First-principles data

tungsten sulfoselenide (WSeS) (P-6m2), carriers: holes | PBEsol, with the gap widened to HSE06's | electronic permittivity with the gap widened to HSE06's 11.6 | static permittivity with the gap widened to HSE06's 11.8